DFT results

B2 AlCo, (110)-oriented surface, 6.0 Å thick layer / PBE / electron work function 4.81 eV
ordered AlAs₀.₂₅Sb₀.₇₅ (space group R3m, rhombohedral) / PBE+D3(BJ) / hole eff. mass (directional harmonic avg.) 0.185 m_0